Computed values

* NbMoSe2Te2 (P3m1): PBE+D3(BJ) formation energy -0.54 eV atom⁻¹
* RhPtTi2 (P4/mmm): MS2 (remark: doubtful: it includes the strain energy of another functional's geometry) formation energy -0.80 eV atom⁻¹
* HfSnSe4 (Imma): r2SCAN formation energy -0.93 eV atom⁻¹
* LuPtCd2 (P4/mmm): PBE (remark: doubtful: it includes the strain energy of another functional's geometry) formation energy -0.49 eV atom⁻¹
* Nb4VN5 (R-3m): LDA formation energy -1.40 eV atom⁻¹
* K2NaVO3 (P42/mnm): PBE+U formation energy -1.80 eV atom⁻¹
* PdAuSn2 (P-3m1): PBEsol formation energy -0.32 eV atom⁻¹
* Au2CoSn (Fm-3m): PBEsol formation energy 0.22 eV atom⁻¹
* Ni2PdSn (Fm-3m): LDA (remark: doubtful: it includes the strain energy of another functional's geometry) formation energy -0.22 eV atom⁻¹
* SnSi3Ge4 (Cm): PET-MAD-S 1.6 (machine-learned potential) formation energy 0.07 eV atom⁻¹
* BaPbH4 (P-6m2): WC (remark: doubtful: it includes the strain energy of another functional's geometry) formation energy -0.13 eV atom⁻¹
* Sn3PtS8 (R-3m): vdW-DF formation energy -0.48 eV atom⁻¹